When RbAuS2O8 [P-1, triclinic] is calculated with DFT-PBEsol, the mean clamped-ion dielectric constant is 3.178 and the isotropically averaged refractive index n(λ → ∞) is 1.783.
When ThCdNAs [R-3m] is calculated with DFT-PBEsol (remark: doubtful), the mean clamped-ion dielectric constant is 12.38 and the isotropically averaged refractive index n(λ → ∞) is 3.518.
When ZnCdInPN4 [Pc, monoclinic] is calculated with DFT-PBEsol (remark: doubtful), the mean clamped-ion dielectric constant is 6.279 and the isotropically averaged refractive index n(λ → ∞) is 2.506.
We ran DFT-PBEsol on Co2P2SeS [P21, monoclinic] and found that its mean clamped-ion dielectric constant is 22.26 and its isotropically averaged refractive index n(λ → ∞) is 4.718.
We ran DFT-r2SCAN on Cu2CdTiS4 [I-42m, tetragonal] (remark: doubtful) and found that its mean clamped-ion dielectric constant is 9.582 and its isotropically averaged refractive index n(λ → ∞) is 3.095.
We ran DFT-PBEsol on Ba3SiO5 [I4/mcm, tetragonal] and found that its mean clamped-ion dielectric constant is 3.898, its isotropically averaged refractive index n(λ → ∞) is 1.974 and its refractive index difference ne − no is -0.015.
We ran DFT-PBEsol on Mg2Zn2STe2Se [Pm, monoclinic] (remark: doubtful) and found that its mean clamped-ion dielectric constant is 6.560 and its isotropically averaged refractive index n(λ → ∞) is 2.561.
We ran DFT-r2SCAN on NaLuS2 [R-3m, rhombohedral] and found that its mean clamped-ion dielectric constant is 4.834, its isotropically averaged refractive index n(λ → ∞) is 2.199 and its refractive index difference ne − no is -0.281.